Simulation summary

formula	symmetry	theory	result
triclinic C24H42Br2N2S2Si2	No. 2	r2SCAN+rVV10	nearest-neighbour bond length d(H–C) 1.09 Å; nearest-neighbour bond length d(N–C) 1.32 Å; dNN(C–C) 1.39 Å; nearest-neighbour bond length d(C–S) 1.73 Å; nearest-neighbour bond length d(C–Br) 1.88 Å; nearest-neighbour bond length d(Si–C) 1.89 Å
tetragonal Cs2Rb5Au3O2	No. 139	DFT (r2SCAN)	nearest-neighbour bond length d(Cs–O) 2.71 Å; nearest-neighbour bond length d(Rb–O) 2.77 Å; nearest-neighbour bond length d(Rb–Au) 3.64 Å
monoclinic K6U5O15(AsO4)2	No. 14	DFT (r2SCAN)	nearest-neighbour bond length d(As–O) 1.65 Å; nearest-neighbour bond length d(U–O) 1.82 Å; nearest-neighbour bond length d(K–O) 2.55 Å
SrPdAl3	Cmcm	DFT (r2SCAN)	nearest-neighbour bond length d(Pd–Al) 2.52 Å; nearest-neighbour bond length d(Sr–Al) 3.20 Å
FeNi3Pt	P-1	DFT (r2SCAN)	nearest-neighbour bond length d(Fe–Ni) 2.44 Å; dNN(Ni–Ni) 2.49 Å; nearest-neighbour bond length d(Fe–Pt) 2.54 Å
orthorhombic Ba6AgZn5	No. 65	DFT (r2SCAN)	nearest-neighbour bond length d(Ba–Zn) 3.46 Å; nearest-neighbour bond length d(Ba–Ag) 3.53 Å
monoclinic Ni5Zn	No. 12	DFT (r2SCAN)	dNN(Ni–Ni) 2.44 Å; dNN(Zn–Zn) 2.50 Å
tetragonal YAgSe2	No. 113	DFT (r2SCAN)	nearest-neighbour bond length d(Ag–Se) 2.71 Å; nearest-neighbour bond length d(Y–Se) 2.86 Å
tetragonal Cs3CdCl5	No. 140	r2SCAN+rVV10	nearest-neighbour bond length d(Cd–Cl) 2.46 Å; nearest-neighbour bond length d(Cs–Cl) 3.36 Å
monoclinic Pd8Ge2Si	No. 12	DFT (r2SCAN)	nearest-neighbour bond length d(Pd–Ge) 2.41 Å; nearest-neighbour bond length d(Pd–Si) 2.44 Å
monoclinic RbPaGeO5	No. 15	DFT (r2SCAN)	nearest-neighbour bond length d(Ge–O) 1.77 Å; nearest-neighbour bond length d(Pa–O) 2.11 Å; nearest-neighbour bond length d(Rb–O) 2.71 Å
tetragonal MgMn2AlGe2	No. 99	DFT (r2SCAN)	nearest-neighbour bond length d(Mn–Ge) 2.56 Å; nearest-neighbour bond length d(Mg–Ge) 2.61 Å; nearest-neighbour bond length d(Al–Ge) 2.63 Å
monoclinic KGa(SO4)2	No. 12	DFT (r2SCAN)	nearest-neighbour bond length d(S–O) 1.44 Å; nearest-neighbour bond length d(Ga–O) 1.93 Å; nearest-neighbour bond length d(K–O) 2.82 Å
rhombohedral Tl2HgNpI6	No. 146	r2SCAN+U	nearest-neighbour bond length d(Np–I) 3.00 Å; nearest-neighbour bond length d(Tl–I) 3.50 Å; nearest-neighbour bond length d(Tl–Hg) 3.63 Å
cubic Y4Bi3	No. 220	r2SCAN+rVV10	nearest-neighbour bond length d(Y–Bi) 3.15 Å
C15 GdFe2	No. 227	DFT (r2SCAN)	dNN(Fe–Fe) 2.61 Å; nearest-neighbour bond length d(Gd–Fe) 3.06 Å
tetragonal MnCoRh4Ga2	No. 123	DFT (r2SCAN)	nearest-neighbour bond length d(Co–Rh) 2.58 Å; nearest-neighbour bond length d(Rh–Ga) 2.58 Å; nearest-neighbour bond length d(Mn–Rh) 2.61 Å
triclinic AgTeO4	No. 2	DFT (r2SCAN)	nearest-neighbour bond length d(Te–O) 1.88 Å; nearest-neighbour bond length d(Ag–O) 2.08 Å
orthorhombic In2RhS4	No. 74	DFT (r2SCAN)	nearest-neighbour bond length d(Rh–S) 2.40 Å; nearest-neighbour bond length d(In–S) 2.54 Å
monoclinic FeSnF6	No. 12	r2SCAN+U	nearest-neighbour bond length d(Sn–F) 1.96 Å; nearest-neighbour bond length d(Fe–F) 2.01 Å
orthorhombic K2NaTiF6	No. 71	r2SCAN+U	nearest-neighbour bond length d(Ti–F) 1.96 Å; nearest-neighbour bond length d(Na–F) 2.21 Å; nearest-neighbour bond length d(K–F) 2.92 Å
monoclinic Rb3Y2PaS6	No. 12	r2SCAN+rVV10	nearest-neighbour bond length d(Pa–S) 2.78 Å; nearest-neighbour bond length d(Y–S) 2.78 Å; nearest-neighbour bond length d(Rb–S) 3.29 Å
cubic Hf4Pd7Ga6	No. 229	DFT (r2SCAN)	nearest-neighbour bond length d(Pd–Ga) 2.56 Å; nearest-neighbour bond length d(Hf–Pd) 2.91 Å
tetragonal Y3Fe4B4C3	No. 139	DFT (r2SCAN)	nearest-neighbour bond length d(B–C) 1.47 Å; nearest-neighbour bond length d(Fe–B) 2.20 Å; nearest-neighbour bond length d(Y–C) 2.46 Å